Relaxed structures from a DFT study of the etch step (*GeH)(*Si)2Si(OH) + HCl(g) → (*Si)2SiCl(OH) + *GeH2 (HCl breaking the Si-Ge dimer bond) on Si0.5Ge0.5(100), with OH on each dimer's Si and H on its Ge, on alternate sides of the row

They can include metastable forms and reference structures, such as a clean host or a free molecule. Learned potentials proposed many of the starting structures, and made any amorphous part.

A slab (ClGe28H25O4Si28), relaxed in r2SCAN+rVV10 with the first 32 atoms held:
86
Lattice="11.0667 0 0 0 11.0667 0 0 0 25" pbc="T T F"
H 3.598 0.842 6.015
H 9.121 0.841 6.005
H 4.704 1.916 6.021
H 10.257 1.954 6.036
H 0.807 3.582 6.037
H 6.372 3.599 6.016
H 1.93 4.685 6.029
H 7.483 4.721 6.046
H 9.133 6.326 6.044
H 3.584 6.371 6
H 4.724 7.489 6.036
H 10.237 7.505 6.044
H 0.831 9.102 6.049
H 6.342 9.119 6.042
H 1.928 10.234 6.016
H 7.467 10.225 6.018
Ge 2.767 0 6.959
Ge 8.3 0 6.959
Si 0 2.767 6.959
Ge 5.533 2.767 6.959
Ge 2.767 5.533 6.959
Si 8.3 5.533 6.959
Si 0 8.3 6.959
Si 5.533 8.3 6.959
Si 1.383 1.383 8.343
Ge 6.917 1.383 8.343
Si 4.15 4.15 8.343
Ge 9.683 4.15 8.343
Si 1.383 6.917 8.343
Si 6.917 6.917 8.343
Ge 4.15 9.683 8.343
Ge 9.683 9.683 8.343
Si 2.722 2.809 9.674
Si 0.048 5.515 9.703
Ge 5.539 5.528 9.722
Ge 2.755 8.276 9.741
Si 8.258 8.304 9.687
Si 5.546 11.052 9.714
Ge 0.001 0.043 9.761
Ge 8.334 2.739 9.786
Ge 4.115 1.391 10.988
Ge 9.661 6.901 10.989
Si 1.365 4.13 11.133
Si 6.938 4.158 11.067
Si 1.397 9.697 11.059
Si 9.719 1.399 11.226
Ge 4.163 6.913 11.215
Ge 6.908 9.672 11.162
Ge 5.532 2.778 12.378
Si 8.289 5.535 12.367
Ge 11.053 8.319 12.37
Si 2.771 11.054 12.358
Ge 8.339 0.001 12.629
Si 0.033 2.77 12.579
Ge 2.725 5.492 12.611
Si 5.541 8.304 12.62
Si 1.457 1.296 13.819
Si 6.982 6.842 13.826
Si 4.092 9.761 13.823
Ge 6.834 1.436 13.939
Ge 9.642 4.234 13.876
Ge 1.284 6.972 13.933
Si 9.762 9.609 13.909
Ge 4.212 4.083 13.957
Si 0.517 10.573 15.04
Si 5.009 0.424 15.113
Ge 3.27 2.164 15.143
Si 6.04 5.098 15.121
Ge 8.784 7.783 15.111
Ge 2.283 8.861 15.105
Ge 7.764 3.336 15.161
Si 10.521 6.049 15.166
H 8.332 8.156 16.533
H 2.831 2.493 16.584
H 8.162 2.985 16.607
O 5.559 5.544 16.641
H 2.674 8.545 16.555
O 5.372 10.915 16.625
O 0.068 10.973 16.624
O 10.853 5.568 16.708
H 0.587 0.599 17.047
H 6.105 6.184 17.106
H 5.85 0.435 17.216
H 11.037 6.29 17.324
H 11.015 9.624 17.642
Cl 10.974 8.551 18.42

A slab (ClGe28H25O4Si28), relaxed in r2SCAN+rVV10 with the first 32 atoms held:
86
Lattice="11.0667 0 0 0 11.0667 0 0 0 25" pbc="T T F"
H 3.598 0.842 6.015
H 9.121 0.841 6.005
H 4.704 1.916 6.021
H 10.257 1.954 6.036
H 0.807 3.582 6.037
H 6.372 3.599 6.016
H 1.93 4.685 6.029
H 7.483 4.721 6.046
H 9.133 6.326 6.044
H 3.584 6.371 6
H 4.724 7.489 6.036
H 10.237 7.505 6.044
H 0.831 9.102 6.049
H 6.342 9.119 6.042
H 1.928 10.234 6.016
H 7.467 10.225 6.018
Ge 2.767 0 6.959
Ge 8.3 0 6.959
Si 0 2.767 6.959
Ge 5.533 2.767 6.959
Ge 2.767 5.533 6.959
Si 8.3 5.533 6.959
Si 0 8.3 6.959
Si 5.533 8.3 6.959
Si 1.383 1.383 8.343
Ge 6.917 1.383 8.343
Si 4.15 4.15 8.343
Ge 9.683 4.15 8.343
Si 1.383 6.917 8.343
Si 6.917 6.917 8.343
Ge 4.15 9.683 8.343
Ge 9.683 9.683 8.343
Si 2.723 2.809 9.674
Si 0.048 5.516 9.703
Ge 5.537 5.529 9.721
Ge 2.754 8.276 9.742
Si 8.258 8.305 9.687
Si 5.545 11.052 9.714
Ge 0.001 0.041 9.762
Ge 8.334 2.738 9.786
Ge 4.116 1.391 10.989
Ge 9.662 6.903 10.988
Si 1.366 4.131 11.131
Si 6.935 4.157 11.063
Si 1.397 9.695 11.063
Si 9.718 1.395 11.226
Ge 4.164 6.915 11.216
Ge 6.908 9.674 11.161
Ge 5.534 2.777 12.377
Si 8.284 5.537 12.359
Ge 11.051 8.321 12.378
Si 2.766 11.061 12.361
Si 0.036 2.765 12.573
Ge 2.732 5.488 12.611
Si 5.545 8.304 12.623
Ge 8.338 11.063 12.633
Si 1.456 1.302 13.824
Si 6.986 6.842 13.831
Si 4.103 9.774 13.822
Ge 6.832 1.434 13.941
Ge 9.635 4.226 13.853
Ge 1.282 6.959 13.936
Si 9.769 9.616 13.918
Ge 4.215 4.079 13.957
Si 4.999 0.442 15.121
Si 6.044 5.094 15.117
Ge 8.799 7.776 15.112
Ge 2.257 8.889 15.063
Si 0.493 10.623 15.083
Ge 3.258 2.177 15.153
Ge 7.769 3.334 15.157
Si 10.518 6.02 15.156
H 8.358 8.137 16.546
H 2.687 8.55 16.531
O 0.162 0.103 16.609
H 2.83 2.52 16.587
H 8.177 2.989 16.601
O 5.565 5.549 16.639
O 5.362 10.924 16.632
O 10.83 5.468 16.68
H 6.142 6.16 17.106
H 5.736 0.482 17.259
H 0.001 6.134 17.337
H 10.957 10.509 17.255
H 1.504 8.412 17.565
Cl 0.464 8.281 18.36

A slab (ClGe28H25O4Si28), relaxed in r2SCAN+rVV10 with the first 32 atoms held:
86
Lattice="11.0667 0 0 0 11.0667 0 0 0 25" pbc="T T F"
H 3.598 0.842 6.015
H 9.121 0.841 6.005
H 4.704 1.916 6.021
H 10.257 1.954 6.036
H 0.807 3.582 6.037
H 6.372 3.599 6.016
H 1.93 4.685 6.029
H 7.483 4.721 6.046
H 9.133 6.326 6.044
H 3.584 6.371 6
H 4.724 7.489 6.036
H 10.237 7.505 6.044
H 0.831 9.102 6.049
H 6.342 9.119 6.042
H 1.928 10.234 6.016
H 7.467 10.225 6.018
Ge 2.767 0 6.959
Ge 8.3 0 6.959
Si 0 2.767 6.959
Ge 5.533 2.767 6.959
Ge 2.767 5.533 6.959
Si 8.3 5.533 6.959
Si 0 8.3 6.959
Si 5.533 8.3 6.959
Si 1.383 1.383 8.343
Ge 6.917 1.383 8.343
Si 4.15 4.15 8.343
Ge 9.683 4.15 8.343
Si 1.383 6.917 8.343
Si 6.917 6.917 8.343
Ge 4.15 9.683 8.343
Ge 9.683 9.683 8.343
Si 2.723 2.809 9.674
Si 0.049 5.515 9.702
Ge 5.537 5.529 9.721
Ge 2.754 8.276 9.742
Si 8.258 8.305 9.687
Si 5.545 11.052 9.715
Ge 0.002 0.041 9.762
Ge 8.334 2.738 9.786
Ge 4.116 1.391 10.99
Ge 9.663 6.903 10.987
Si 1.367 4.131 11.132
Si 6.935 4.157 11.062
Si 1.398 9.695 11.064
Si 9.718 1.394 11.226
Ge 4.164 6.915 11.216
Ge 6.907 9.674 11.162
Ge 5.533 2.779 12.379
Si 8.285 5.537 12.356
Ge 11.051 8.32 12.378
Si 2.767 11.06 12.362
Si 0.036 2.765 12.571
Ge 2.732 5.489 12.613
Si 5.543 8.305 12.623
Ge 8.337 11.063 12.632
Si 1.456 1.302 13.823
Ge 9.635 4.224 13.849
Si 6.987 6.842 13.828
Si 4.1 9.772 13.826
Ge 6.832 1.433 13.941
Ge 1.282 6.96 13.939
Si 9.769 9.616 13.917
Ge 4.215 4.081 13.963
Si 4.999 0.441 15.122
Si 6.051 5.095 15.119
Ge 8.799 7.775 15.109
Ge 2.254 8.89 15.073
Si 0.492 10.625 15.081
Ge 3.258 2.176 15.154
Ge 7.771 3.333 15.155
Si 10.516 6.017 15.154
H 8.355 8.134 16.543
H 2.672 8.551 16.541
O 0.154 0.109 16.605
H 2.83 2.513 16.59
H 8.179 2.992 16.6
O 5.592 5.555 16.646
O 5.362 10.927 16.634
O 10.824 5.46 16.677
H 6.179 6.162 17.105
H 10.899 10.524 17.238
H 5.735 0.488 17.259
H 11.043 6.125 17.341
H 1.418 8.407 17.582
Cl 0.361 8.281 18.347

A slab (ClGe28H25O4Si28), relaxed in r2SCAN+rVV10 with the first 32 atoms held:
86
Lattice="11.0667 0 0 0 11.0667 0 0 0 25" pbc="T T F"
H 3.598 0.842 6.015
H 9.121 0.841 6.005
H 4.704 1.916 6.021
H 10.257 1.954 6.036
H 0.807 3.582 6.037
H 6.372 3.599 6.016
H 1.93 4.685 6.029
H 7.483 4.721 6.046
H 9.133 6.326 6.044
H 3.584 6.371 6
H 4.724 7.489 6.036
H 10.237 7.505 6.044
H 0.831 9.102 6.049
H 6.342 9.119 6.042
H 1.928 10.234 6.016
H 7.467 10.225 6.018
Ge 2.767 0 6.959
Ge 8.3 0 6.959
Si 0 2.767 6.959
Ge 5.533 2.767 6.959
Ge 2.767 5.533 6.959
Si 8.3 5.533 6.959
Si 0 8.3 6.959
Si 5.533 8.3 6.959
Si 1.383 1.383 8.343
Ge 6.917 1.383 8.343
Si 4.15 4.15 8.343
Ge 9.683 4.15 8.343
Si 1.383 6.917 8.343
Si 6.917 6.917 8.343
Ge 4.15 9.683 8.343
Ge 9.683 9.683 8.343
Si 2.73 2.784 9.675
Si 0.043 5.529 9.7
Ge 5.533 5.533 9.722
Ge 2.758 8.274 9.745
Si 8.281 8.296 9.686
Si 5.531 11.057 9.712
Ge 11.063 0.046 9.764
Ge 8.331 2.742 9.785
Ge 4.094 1.357 11.035
Ge 9.696 6.928 11.033
Si 1.36 4.122 11.085
Si 6.933 4.163 11.061
Si 1.398 9.701 11.059
Ge 6.914 9.675 11.112
Si 9.711 1.4 11.228
Ge 4.162 6.915 11.227
Ge 5.523 2.779 12.372
Si 8.281 5.554 12.358
Ge 0.033 8.368 12.444
Si 2.726 11.012 12.432
Si 0.037 2.793 12.545
Ge 2.702 5.454 12.571
Si 5.579 8.331 12.587
Ge 8.301 11.063 12.601
Si 1.435 1.343 13.828
Ge 9.625 4.236 13.845
Si 6.981 6.855 13.827
Si 4.138 9.74 13.847
Ge 6.818 1.438 13.933
Ge 4.208 4.091 13.942
Ge 1.304 6.924 13.945
Si 9.71 9.628 13.914
Si 10.964 0.122 15.134
Si 5.001 0.441 15.136
Ge 7.75 3.341 15.138
Si 6.057 5.09 15.108
Ge 8.783 7.78 15.129
Ge 3.261 2.188 15.152
Si 10.511 6.027 15.155
H 4.163 6.951 15.191
Ge 3.076 8.054 15.169
O 9.836 1.132 15.789
H 10.147 1.849 16.351
H 2.832 2.536 16.587
H 8.108 3.058 16.608
H 8.357 8.145 16.56
H 2.818 8.36 16.64
O 5.378 10.942 16.647
O 5.8 5.435 16.71
O 10.838 5.458 16.678
Cl 0.902 10.339 16.749
H 5.189 6.158 16.889
H 5.869 0.466 17.225
H 0.008 6.107 17.345

A slab (ClGe28H25O4Si28), relaxed in r2SCAN+rVV10 with the first 32 atoms held:
86
Lattice="11.0667 0 0 0 11.0667 0 0 0 27.5" pbc="T T F"
H 3.598 0.842 6.015
H 9.121 0.841 6.005
H 4.704 1.916 6.021
H 10.257 1.954 6.036
H 0.807 3.582 6.037
H 6.372 3.599 6.017
H 1.93 4.685 6.029
H 7.483 4.721 6.046
H 9.133 6.326 6.044
H 3.584 6.371 6
H 4.724 7.489 6.036
H 10.237 7.505 6.044
H 0.831 9.102 6.049
H 6.342 9.119 6.042
H 1.928 10.234 6.017
H 7.467 10.225 6.018
Ge 2.767 0 6.959
Ge 8.3 0 6.959
Si 0 2.767 6.959
Ge 5.533 2.767 6.959
Ge 2.767 5.533 6.959
Si 8.3 5.533 6.959
Si 0 8.3 6.959
Si 5.533 8.3 6.959
Si 1.383 1.383 8.343
Ge 6.917 1.383 8.343
Si 4.15 4.15 8.343
Ge 9.683 4.15 8.343
Si 1.383 6.917 8.343
Si 6.917 6.917 8.343
Ge 4.15 9.683 8.343
Ge 9.683 9.683 8.343
Si 2.723 2.809 9.674
Si 0.048 5.516 9.702
Ge 5.538 5.529 9.722
Ge 2.756 8.275 9.742
Si 8.256 8.306 9.688
Si 5.546 11.051 9.714
Ge 0.001 0.042 9.761
Ge 8.333 2.739 9.787
Ge 4.117 1.39 10.988
Ge 9.66 6.902 10.987
Si 1.365 4.132 11.13
Si 6.937 4.158 11.066
Si 1.399 9.698 11.059
Si 9.718 1.396 11.225
Ge 4.167 6.915 11.218
Ge 6.902 9.671 11.165
Ge 5.536 2.774 12.378
Si 8.285 5.539 12.363
Ge 11.053 8.32 12.37
Si 2.774 11.053 12.358
Ge 8.334 -0.001 12.629
Si 0.033 2.769 12.571
Ge 2.729 5.491 12.61
Si 5.537 8.307 12.633
Si 1.456 1.296 13.809
Si 6.981 6.839 13.835
Si 4.092 9.773 13.838
Ge 6.838 1.438 13.946
Ge 9.644 4.237 13.86
Ge 1.293 6.979 13.934
Si 9.756 9.605 13.908
Ge 4.215 4.078 13.956
Si 0.5 10.586 15.037
Si 5.02 0.436 15.139
Ge 3.266 2.159 15.143
Si 6.044 5.087 15.124
Ge 8.786 7.776 15.122
Ge 2.272 8.878 15.117
Ge 7.777 3.337 15.162
Si 10.523 6.059 15.153
H 2.814 2.504 16.577
H 8.186 2.997 16.603
O 5.543 5.529 16.64
H 8.365 8.14 16.554
H 2.646 8.557 16.572
O 0 11.036 16.587
O 10.809 5.713 16.747
O 5.372 11.032 16.678
H 6.297 0.008 16.955
H 0.509 5.173 16.954
H 0.662 0.37 17.16
H 6.159 6.029 17.182
H 9.54 11.054 17.274
Cl 8.408 0.027 17.962

A slab (ClGe28H25O4Si28), relaxed in r2SCAN+rVV10 with the first 32 atoms held:
86
Lattice="11.0667 0 0 0 11.0667 0 0 0 27.5" pbc="T T F"
H 3.598 0.842 6.015
H 9.121 0.841 6.005
H 4.704 1.916 6.021
H 10.257 1.954 6.036
H 0.807 3.582 6.037
H 6.372 3.599 6.017
H 1.93 4.685 6.029
H 7.483 4.721 6.046
H 9.133 6.326 6.044
H 3.584 6.371 6
H 4.724 7.489 6.036
H 10.237 7.505 6.044
H 0.831 9.102 6.049
H 6.342 9.119 6.042
H 1.928 10.234 6.017
H 7.467 10.225 6.018
Ge 2.767 0 6.959
Ge 8.3 0 6.959
Si 0 2.767 6.959
Ge 5.533 2.767 6.959
Ge 2.767 5.533 6.959
Si 8.3 5.533 6.959
Si 0 8.3 6.959
Si 5.533 8.3 6.959
Si 1.383 1.383 8.343
Ge 6.917 1.383 8.343
Si 4.15 4.15 8.343
Ge 9.683 4.15 8.343
Si 1.383 6.917 8.343
Si 6.917 6.917 8.343
Ge 4.15 9.683 8.343
Ge 9.683 9.683 8.343
Si 2.722 2.809 9.674
Si 0.048 5.515 9.703
Ge 5.538 5.528 9.722
Ge 2.755 8.276 9.741
Si 8.258 8.304 9.687
Si 5.546 11.052 9.715
Ge 0.001 0.043 9.761
Ge 8.334 2.739 9.786
Ge 4.114 1.391 10.989
Ge 9.661 6.901 10.989
Si 1.365 4.13 11.133
Si 6.938 4.157 11.066
Si 1.397 9.697 11.059
Si 9.719 1.399 11.226
Ge 4.163 6.913 11.215
Ge 6.907 9.672 11.162
Ge 5.532 2.778 12.379
Si 8.288 5.535 12.365
Ge 11.054 8.319 12.371
Si 2.77 11.054 12.36
Ge 8.339 0.001 12.629
Si 0.033 2.769 12.578
Ge 2.725 5.492 12.612
Si 5.541 8.304 12.621
Si 1.455 1.296 13.819
Si 6.982 6.842 13.826
Si 4.091 9.761 13.825
Ge 6.833 1.435 13.94
Ge 9.642 4.234 13.872
Ge 1.284 6.972 13.935
Si 9.763 9.61 13.908
Ge 4.212 4.085 13.959
Si 0.515 10.575 15.044
Si 5.007 0.426 15.114
Ge 3.269 2.165 15.143
Si 6.044 5.097 15.122
Ge 8.785 7.782 15.11
Ge 2.281 8.863 15.107
Ge 7.765 3.335 15.159
Si 10.521 6.047 15.164
H 8.332 8.154 16.532
H 2.831 2.491 16.585
H 8.164 2.987 16.605
O 5.568 5.543 16.645
H 2.672 8.548 16.558
O 5.365 10.92 16.629
O 0.069 10.976 16.626
O 10.851 5.56 16.706
H 0.576 0.615 17.041
H 6.128 6.168 17.114
H 5.833 0.447 17.221
H 11.043 6.279 17.323
H 11.018 9.601 17.666
Cl 10.973 8.535 18.445

A slab (ClGe28H25O4Si28), relaxed in r2SCAN+rVV10 with the first 32 atoms held:
86
Lattice="11.0667 0 0 0 11.0667 0 0 0 27.5" pbc="T T F"
H 3.598 0.842 6.015
H 9.121 0.841 6.005
H 4.704 1.916 6.021
H 10.257 1.954 6.036
H 0.807 3.582 6.037
H 6.372 3.599 6.017
H 1.93 4.685 6.029
H 7.483 4.721 6.046
H 9.133 6.326 6.044
H 3.584 6.371 6
H 4.724 7.489 6.036
H 10.237 7.505 6.044
H 0.831 9.102 6.049
H 6.342 9.119 6.042
H 1.928 10.234 6.017
H 7.467 10.225 6.018
Ge 2.767 0 6.959
Ge 8.3 0 6.959
Si 0 2.767 6.959
Ge 5.533 2.767 6.959
Ge 2.767 5.533 6.959
Si 8.3 5.533 6.959
Si 0 8.3 6.959
Si 5.533 8.3 6.959
Si 1.383 1.383 8.343
Ge 6.917 1.383 8.343
Si 4.15 4.15 8.343
Ge 9.683 4.15 8.343
Si 1.383 6.917 8.343
Si 6.917 6.917 8.343
Ge 4.15 9.683 8.343
Ge 9.683 9.683 8.343
Si 2.73 2.784 9.675
Si 0.043 5.529 9.7
Ge 5.533 5.533 9.722
Ge 2.758 8.274 9.745
Si 8.281 8.296 9.686
Si 5.531 11.057 9.712
Ge 11.063 0.046 9.764
Ge 8.331 2.742 9.785
Ge 4.094 1.357 11.035
Ge 9.696 6.928 11.033
Si 1.36 4.122 11.085
Si 6.933 4.163 11.061
Si 1.398 9.7 11.059
Ge 6.914 9.675 11.112
Si 9.711 1.4 11.228
Ge 4.162 6.915 11.227
Ge 5.523 2.779 12.372
Si 8.281 5.554 12.358
Ge 0.033 8.368 12.444
Si 2.726 11.012 12.433
Si 0.037 2.793 12.545
Ge 2.702 5.454 12.571
Si 5.579 8.331 12.587
Ge 8.301 11.063 12.602
Si 1.435 1.343 13.828
Ge 9.625 4.236 13.845
Si 6.981 6.855 13.827
Si 4.137 9.74 13.847
Ge 6.818 1.438 13.933
Ge 4.208 4.091 13.942
Ge 1.304 6.924 13.945
Si 9.71 9.628 13.914
Si 10.963 0.122 15.134
Si 5.001 0.441 15.136
Ge 7.75 3.341 15.138
Si 6.057 5.09 15.108
Ge 8.783 7.78 15.129
Ge 3.261 2.188 15.152
Si 10.511 6.027 15.155
H 4.163 6.951 15.192
Ge 3.076 8.054 15.169
O 9.836 1.131 15.789
H 10.147 1.849 16.351
H 2.832 2.536 16.587
H 8.108 3.058 16.608
H 8.357 8.145 16.56
H 2.818 8.36 16.64
O 5.378 10.942 16.647
O 5.8 5.435 16.71
O 10.838 5.457 16.678
Cl 0.903 10.339 16.749
H 5.19 6.158 16.889
H 5.869 0.466 17.225
H 0.008 6.107 17.345
